DFT results

1. iridium cluster containing 4 atoms, supported on rhodium(111), lowest-energy geometry found, no chemical reaction with the support: RPBE (remark: the same calculation in r2SCAN+rVV10 missed its lab check) −E$_{form}$ per atom of the adsorbed cluster, relative to isolated adatoms (positive = stable) 0.81 eV, detachment energy of one atom to an isolated adatom 1.08 eV, E$_{f}$/atom, referenced to the bulk metal 1.28 eV, E$_{b}$ = (E$_{slab}$ + n E$_{atom}$ − E$_{cluster}$/slab)/n 5.25 eV, splitting energy into 2-atom + 2-atom adsorbed clusters 1.52 eV
2. monoclinic InGaZnO$_{4}$ (space group P2/m, #10), Li at the Zn position, ordered cation arrangement, net magnetization 2 μB (q = +1), 1 μB (q = 0): HSE06 + one-dimensional multiphonon theory (remark: the carrier changes its orbital on the way; from an extrapolated curve; such values missed their lab check badly, and real capture can be far faster) direct non-radiative multiphonon capture cross-section for holes at 300 K, defect initially in charge state 0 7.7e-17 cm², direct non-radiative multiphonon capture cross-section for holes at 150 K, defect initially in charge state 0 8.9e-18 cm², direct non-radiative multiphonon capture cross-section for holes at 450 K, defect initially in charge state 0 2.1e-16 cm², C$_{p}$ (300 K, direct multiphonon capture, defect charge q = 0 before capture) 6.3e-10 cm³/s, thermal activation energy of σ$_{p}$ near 300 K, hole capture by the defect in charge state 0 0.07 eV
3. Br$_{2}$ over Ir(111) partly covered by a (2×2) O adlayer of one-quarter monolayer in fcc threefold hollows, intact molecule, surface coverage 0.98 nm^-2: rev-vdW-DF2 (remark: not checked against measurements; at best metastable, as a reacted form is lower in r2SCAN+rVV10) adsorbate binding energy E$_{b}$ (more negative = stronger binding) -1.17 eV
4. a free-standing (110) film of 6 cation layers cut from tetragonal (P42/nmc) HfO2, indexed on a 3.6 × 3.6 × 5.2 Å cell, with 1 HF taken up on each face per 26 Å² cell: one-shot HSE06 on r2SCAN+rVV10 orbitals and geometries (remark: not checked against measurements) parent-crystal ΔE vs. bulk monoclinic (P21/c) 155.5 meV per cation
5. Te substituting for Cu at the Σ5 (310)[001] symmetric tilt grain boundary in fcc Cu, one Te atom per 0.20 nm² of boundary, pulled along its normal at 0 K with the lateral lattice held, 40-site bicrystal 3.6 Å across at its narrowest with boundaries 12 Å apart: DFT (PBEsol) (remark: not checked against measurements) relative change in theoretical tensile strength from the clean GB -33.0 %
6. hydroxylated m-ZrO$_{2}$($\bar{1}$11) with 4.5 bridging OH/nm², reaction O-H* + HfCl4 → O-HfCl3* + HCl at a full inhibitor layer of butanal (bound by butanal + H* → C4H9O*; 3.0 per nm²), 1.33 nm² surface unit cell: rev-vdW-DF2//r2SCAN+rVV10 (remark: not checked against measurements; other bonds change too) reaction energy from the separated reactants to the separated products -1.75 eV
7. (101) surface of α-cristobalite SiO$_{2}$ with 4.9 F/nm², ligand transfer F* + SiCl2(CH3)2 → Cl* + SiFCl(CH3)2, which hands Cl to a top Si atom (originally bonded to 3 O and 1 F), surface unit cell of 1.63 nm²: transition-state theory on r2SCAN+rVV10 (remark: this method missed its lab check on barriers) log10 of the rate per empty site in s⁻¹ for gas-phase reactant at 1 Torr crossing the barrier at 150 °C -18.3, log10 of the rate per empty site in s⁻¹ for gas-phase reactant at 1 Torr crossing the barrier at 250 °C -14.7, log10 of the rate per empty site in s⁻¹ for gas-phase reactant at 1 Torr crossing the barrier at 350 °C -12.2, log10 of the first-order rate constant in s⁻¹ for reaction of the adsorbed reactant at 150 °C -11.0, log10 of the first-order rate constant in s⁻¹ for reaction of the adsorbed reactant at 250 °C -6.7, log10 of the first-order rate constant in s⁻¹ for reaction of the adsorbed reactant at 350 °C -3.7
8. Ti in place of one Si atom 4.4 Å below the Si-terminated tetragonal MoSi2(112) surface: rev-vdW-DF2 Ti height above the topmost atoms of the clean surface -4.03 Å, displacement Δr of Ti from its nominal lattice site 0.32 Å, shortest Ti–Mo distance 2.53 Å, shortest Ti–Si distance 2.64 Å, Bader charge on Ti 1.14 e, max. host atom displacement 0.29 Å
9. Y-substituted polar orthorhombic Hf$_{0.5}$Zr$_{0.5}$O$_{2}$ with Y on 6.25% of cation sites and 1.56% of the O sites vacant to compensate it, (001) film, -3% biaxial strain, Hf$_{15}$Zr$_{15}$Y$_{2}$O$_{63}$ SQS cell, single domain, axis 1 = long axis, axis 3 ∥ P (fluorite reference): r2SCAN+rVV10 (remark: not checked against measurements) C$_{11}$ 459 GPa, C$_{22}$ 387 GPa, C$_{33}$ 426 GPa, C$_{23}$ 156 GPa, C$_{13}$ 152 GPa, C$_{12}$ 219 GPa
10. Al(CH$_{3}$) on Mo(111), 1.2 nm² surface supercell: rev-vdW-DF2 (remark: at best metastable in rev-vdW-DF2) Φ at 11.6 adsorbates per nm² 4.16 eV, mean Bader partial charge summed over each adsorbate, at 11.6 adsorbates per square nanometer 0.40 e, Φ at 12.5 adsorbates per nm² 4.07 eV, mean Bader partial charge summed over each adsorbate, at 12.5 adsorbates per square nanometer 0.39 e
11. the reaction Ru(cyclo[C(CH2)CHCHCHCH])(MeCp)* → Ru(MeCp)* + cyclo[C(CH2)CHCHCHCH]* on Ru(0001): rev-vdW-DF2 (remark: this method puts whole depositions too far uphill) reaction energy with each species adsorbed separately -0.88 eV
12. the gas-phase reaction MgCl(OtBu) → MgCl + OtBu: PBE0-D3(BJ) reactant Mg-O distance to the leaving group 1.751 Å, total Wiberg-Mayer bond index to the leaving ligand 0.31, relaxed force constant of the bond that breaks 378 N/m, total Bader charge of the departing ligand in the reactant complex -0.88 e, non-ZPE-corrected dissociation energy to fragments in their unrelaxed geometries 385 kJ mol⁻¹
13. Cl on O's site in amorphous In-Ga-Zn oxide (In:Ga:Zn = 3:2:1), Fermi level at the conduction band minimum, against ½Cl2 and ½O2: r2SCAN meta-GGA (remark: a learned potential made the glass; not checked against measurements) standard deviation of the defect formation energy across sites (q = +1) 0.63 eV
14. bcc Mo(110) / Mo-terminated W5Si3-type Mo5Si3(110) junction, written bottom/top, 18:4 surface unit cells matched, mismatch strain up to 1.8%, each crystal twisted by 7° from the previous one (close-packed rows): RPBE (remark: the same calculation in r2SCAN missed its lab check; an idealized interface; a lower electronic state may exist) work of adhesion between bottom Mo and top Mo$_{5}$Si$_{3}$ 3.87 J m-2
15. wurtzite AlN with 16.7% Zn and 16.7% Hf on the cation sublattice, (0001) film, equibiaxial strain +3%, one SQS realization, cell contents Al$_{32}$Zn$_{8}$Hf$_{8}$N$_{48}$: r2SCAN+rVV10 (remark: not checked against measurements) a 3.310 Å, c-axis lattice constant 4.899 Å
16. gaseous SeH(vinyl), name: hydrido(vinyl)selenium: ωB97X-D3(BJ) Hirshfeld partial charge on selenium 0.01 e, net Hirshfeld charge on the single-atom hydrogen ligand of the central selenium 0.05 e, net Hirshfeld charge of the vinyl fragment -0.06 e
17. T-phase (P42/nmc) Hf$_{0.5}$Zr$_{0.5}$O$_{2}$ (112) film with 6 layers of metal ions and vacuum on both sides, indices defined for lattice constants 3.6, 3.6, 5.2 Å, hafnium and zirconium occupying alternate planes, nothing adsorbed: one-shot HSE06 on r2SCAN+rVV10 orbitals and geometries (remark: not checked against measurements; the film left that phase as it relaxed, and what it became depends on the search) surface excess energy per unit area relative to the parent crystal, averaged over both sides 1.425 J m-2, relative energy with the bulk monoclinic (P21/c) phase set to zero 669.6 meV per cation
18. monoclinic ordered Ga$_{0.125}$Al$_{0.875}$N (space group Cm, #8), Cr at the Ga position, ordered phase of the alloy: HSE06 hybrid DFT (remark: less sure for a partly filled d or f shell; a charge may not be stable; the host's gap may be too narrow; this method missed its lab check) (+/2+) charge transition level above the VBM 0.05 eV, (+/2+) charge transition level below the CBM 5.18 eV, (2-/-) charge transition level above the VBM 5.04 eV, (2-/-) charge transition level below the CBM 0.19 eV
19. Cu(OH)(H₂O)₅²⁺ (aq), octahedral, triplet: B3LYP-D4/C-PCM with no outer waters (remark: a ligand is largely a radical, so the oxidation state is only formal) highest harmonic vibrational frequency 3838 cm-1
20. single nickel atom on the (100) face of tungsten: DFT (PBEsol) (remark: the same calculation in r2SCAN+rVV10 missed its lab check on barriers) adatom migration barrier for hopping in the most favourable direction 1.220 eV, E$_{a}$ (exchange mechanism, adatom with surface atom) 1.496 eV
21. sinoite (Si$_{2}$N$_{2}$O), interstitial Ga atom, at the lowest point of the migration energy curve: r2SCAN meta-GGA (remark: not checked against measurements) relaxation volume in charge state +1 with the Fermi level at the valence band maximum 8.0 Å3, relaxation volume ΔV$_{rel}$ of the +1 charge state, Fermi energy at the conduction band edge 18.6 Å3
22. zinc-blende CdS (space group F$\bar{4}$3m, #216), interstitial Mg atom: r2SCAN meta-GGA shortest Mg–S bond length, q = +2 2.44 Å
23. an O dangling bond (backed by one Si) near the interface of SiO2 on Si(001) (model 3), 5.4 Å into the amorphous SiO2 from interface 1: HSE06 hybrid DFT (remark: one site in one model; shallow levels aren't counted) defect charge stable across the Si bandgap -1 e
24. RuO$_{4}$* on Al-terminated RuAl(100): r2SCAN+rVV10//rev-vdW-DF2 (remark: the same calculation in rev-vdW-DF2 missed its lab check; the surface itself rearranges) adsorption energy ΔE$_{ads}$ (exothermic negative) -8.28 eV, E$_{form}$ (ref. Ru(s), H$_{2}$O(g), H$_{2}$(g)) -1.10 eV
25. a-Si$_{3}$N$_{4}$ surface bearing 4.3 NH$_{2}$ groups and 4.3 NH groups per nm², reaction [C2H2N3]* + Ru(EtCp)2 → EtCp* + [C2H2N3]Ru(EtCp) (Ru(EtCp)2 = bis(ethylcyclopentadienyl)ruthenium) at a full inhibitor layer of 1,2,4-triazole (bound by triazole + NH2* → C2H2N3* + NH3; 3.4 per nm²), 1.16 nm² slab cell, gas phase at 10 Pa: transition-state theory on HSE06-D3(BJ)//r2SCAN+rVV10 (remark: not checked against measurements; from a constrained structure, not a true saddle; its edge-sharing tetrahedra may be unusually reactive; one patch of a glass that a learned potential made; the final products' energy is unknown; the slab has a lower form; with estimated vibrations) log₁₀ of the net reaction rate per surface site (s⁻¹) at 150 °C, side reactions ignored -54.4, log₁₀ of the net reaction rate per surface site (s⁻¹) at 250 °C, side reactions ignored -44.3, log₁₀ of the net reaction rate per surface site (s⁻¹) at 350 °C, side reactions ignored -37.4
26. an O vacancy near the interface of SiO2 on GaN(1-100), 5.4 Å into the amorphous SiO2 from interface 2, at a site bonded to 2 Si: HISS (remark: one site in one model; a metastable level in HSE06; the same calculation in HSE06 missed its lab check) +2/+1 trap level above the GaN valence band edge 1.33 eV, +1/0 trap level above the GaN valence band edge 0.69 eV
27. Au4 cluster adsorbed on clean TiN(100), lowest-energy geometry found, no chemical reaction with the support: r2SCAN+rVV10 (remark: this method missed its lab check; a larger cell may hold a lower, longer shape; the program warned about an electronic state) −E$_{form}$ per atom of the adsorbed cluster, relative to isolated adatoms (positive = stable) 0.24 eV, detachment energy of one atom to an isolated adatom 0.62 eV
28. BCl$_{3}$ adsorbed on Cl-terminated Si(111), with one Cl on each top Si atom, intact molecule, surface coverage 0.87 nm^-2: ωB97M-V//r2SCAN+rVV10 (remark: not checked against measurements) adsorbate binding energy E$_{b}$ (more negative = stronger binding) -0.32 eV
29. AlN (space group P63mc), Zr on Al's site at the inversion domain boundary of the type IDB* on (10-10), charge +1: HSE06 on r2SCAN geometries (remark: not checked against measurements) ΔE$_{seg}$ (site adjacent to the fault plane, nearest position, negative = segregation favored) -0.022 eV, segregation energy at the lowest-energy site near the fault (negative = bound) -0.029 eV
30. alpha-Al2O3 (space group R-3c), interstitial H next to interstitial H, charge -1, spin 1/2, about C1 symmetry, nucleus: O with 4 Al at 1.86 to 1.98 Å and 1 H at 2.04 Å, 2.04 Å from the atom with the most spin: HSE06 hybrid DFT (remark: this charge is never the stable one) ¹⁷O Fermi contact term -38.1 MHz, ¹⁷O dipolar hyperfine coupling T (A∥ = a$_{iso}$ + 2T) -9.15 MHz, ¹⁷O quadrupole coupling constant 2.25 MHz, asymmetry parameter η 0.47, Voronoi atomic spin population ρ 0.050 electrons, l = 0 projected spin population in the atom's PAW sphere 0.004 electrons
31. gas-phase reaction Se(vinyl)2 → SeH(vinyl) + C2H2: transition-state theory on CCSD(T)//ωB97M-V (remark: not checked against measurements) common logarithm of the unimolecular rate coefficient in the high-pressure limit (s⁻¹), 200 °C -21.3, common logarithm of the unimolecular rate coefficient in the high-pressure limit (s⁻¹), 300 °C -15.1, common logarithm of the unimolecular rate coefficient in the high-pressure limit (s⁻¹), 400 °C -10.8
32. bare NiAl (110) substrate, N atom (bonded to O, and to 2 Ni and Al of the surface) of intact adsorbed NO, areal coverage of 1.08 per square nanometer: PBEsol ΔSCF on r2SCAN+rVV10 geometries (remark: its lab check passed, but had no case like this) N 1s binding energy (referenced to the Fermi level, calibrated to one measured line) 398.77 eV